First-principles data

1. GaF3(01-12) at its fivefold site, reaction Ga* + 3 F* + 3 SiCl4(g) → Ga vacancy + GaCl3(g) + 3 SiFCl3(g) at a top Ga atom (originally bonded to 5 F), 2.01 nm² cell: rev-vdW-DF2//r2SCAN+rVV10 (remark: r2SCAN+rVV10 missed its lab check on which materials etch) ΔE_overall per atom removed 1.18 eV